We ran GGA-PBEsol on CsReF$_{6}$ (cesium rhenium fluoride) in R$\bar{3}$ and found that its largest spin moment on one atom is 1.080 μB.

When the (110) surface of W-Pd-Cu compound WPd$_{5}$Cu$_{4}$ in P4/mmm (thickness t = 3.9 Å) is calculated with HSE (remark: doubtful: it includes the strain energy of another functional's geometry), the surface energy is 1.67 J/m2.

We ran vdW-DF2 on the neutral In vacancy (site 1 of 2) in Mg-Pt-In compound Mg$_{12}$PtIn$_{3}$ in P4/mmm (vs. pure elements, 32 atoms/cell) (remark: doubtful: it includes the strain energy of another functional's geometry) and found that its defect formation energy is 0.71 eV.

When the neutral Zn vacancy in Hf-Zr-Mo-Zn compound HfZrMoZn in P4mm (vs. pure elements, 32 atoms/cell) is calculated with r²SCAN, the defect formation energy is 1.85 eV.

We ran HSE on the (110) surface of Sc4Zr5 in I4/mmm (13.5 Å film) and found that its work function is 2.90 eV.

We ran PET-OMAD-S (machine-learned potential) on the Y-Ga-Al compound YGa$_{5}$Al in P4/mmm and found that its energy of formation is -0.26 eV/atom.

When the (100) CaAg$_{2}$GeSi surface in I4mm (thickness t = 6.4 Å) is calculated with HSE, the work function is 4.03 eV.

We ran r2SCAN-L on MnW$_{3}$B$_{8}$ (manganese tungsten boride) in Pm and found that its density of states within about 0.4 eV of the Fermi level is 0.333 states/eV per atom, its spin polarisation near the Fermi level is 3.54 % and its largest spin moment on one atom is 2.467 μB.